First-principles data

Q: What does DFT (LDA) give for Nb4TaAlMo2 (P4/mmm) (remark: doubtful: it includes the strain energy of another functional's geometry)?
A: The energy relative to the composition-weighted average of Nb2AlMo and Nb2TaMo in their Fm-3m forms is -24.33 meV per atom.